Within HISS, V(O) in bromellite (BeO) (spin magnetic moments of 0 and 1 μB in charge states +2 and +1, respectively) (remark: this method missed its lab check) is found to have a double donor level (2+/+) above E_v of 4.74 eV and a double donor level (2+/+) below E_c of 6.10 eV.
Within DD-r²SCAN, interstitial W in α-Al2O3 (R-3c) (net spin 0 μB at charge 0 and 1 μB at charge -1) (remark: one charge is never the lowest (negative U)) is found to have an acceptor level (0/−) above E_v of 8.52 eV and an acceptor level (0/−) below E_c of 1.63 eV.
Within HSE06 on r²SCAN geometries, amorphous Si3N4 with one added Pd atom (average of the lowest-energy sites of the cells) (remark: not checked against measurements; a learned potential made the glass; the guest binds to a flaw of the glass in some cells) is found to have a double donor level (2+/+) above E_v of 0.91 eV and a donor level (+/0) above E_v of 1.47 eV.
F(O) in cubic La2O3 (No. 206) was studied in DD-RSH-CAM (remark: r2SCAN misplaces the host's 4f levels; a less sure level; may be too shallow; the host's gap may be too wide; this method missed its lab check), where its donor level (+/0) above E_v equals 5.33 eV and its donor level (+/0) below E_c equals 0.89 eV.
W(Hf) in ordered Hf0.5Zr0.5O2 (No. 2) (chemically ordered alloy) was studied in DD-RSH-CAM (remark: spin-orbit coupling matters here, and is left out; less sure for a partly filled d or f shell; the carriers may be the host's own; a charge may not be stable), where its transition level (−/3−) above E_v equals 6.06 eV, its transition level (−/3−) below E_c equals 0.47 eV, its transition level (3−/4−) above E_v equals 6.14 eV and its transition level (3−/4−) below E_c equals 0.39 eV.
Er(Ti) in rhombohedral BaTiO3 was studied in HSE06 hybrid DFT (remark: the host's gap is unsure; not checked against measurements; 4f levels left out), where its transition level (+/−) above E_v equals 0.74 eV and its transition level (+/−) below E_c equals 3.42 eV.
Al on Zr's site next to Al on Zr's site in monoclinic ZrO2 (P21/c) (in its lowest form at each charge) was studied in r2SCAN meta-GGA (remark: its two charges lie on unlike sites or axes; not checked against measurements), where its transition level (0/2−) above E_v equals 1.04 eV, its rate of change with pressure of E_T − E_V for the (0/-2) level equals 16 meV/GPa and its shift per unit pressure of the (0/-2) trap depth measured from the conduction band edge, E_C − E_T equals -16 meV/GPa.
Within DD-r²SCAN, a Ga(In)-V(In) pair in cubic In2O3 (on In bonded to 6 O at 2.19 Å on average and In bonded to 6 O at 2.19 Å on average, magnetization 1 μB per cell at charge -2 and 0 μB per cell at charge -3, not the lowest-energy form at charge -3) (remark: one charge is never the lowest (negative U)) is found to have a triple acceptor level (2−/3−) above E_v of 2.74 eV and a triple acceptor level (2−/3−) below E_c of 0.78 eV.